{"compound": "AlAs7Ga6InSb", "space_group": "No. 8", "system": "-0.5% strain applied along the [001] axis", "method": "r²SCAN", "effective mass of electrons [m_e]": 0.06}
{"compound": "AsBaFHg", "space_group": "No. 129", "system": "pressurized to 1.5 GPa", "method": "HSE", "volume per atom [Å3/atom]": 22.8}
{"compound": "Mg2HgSSe2", "space_group": "Cmc21", "method": "r²SCAN", "hole effective mass (harmonic mean over directions) [m_e]": 0.510}
{"compound": "GaSeF", "space_group": "P63mc", "method": "GGA-PBEsol", "hole effective mass (harmonic mean over directions) [m_e]": 0.087}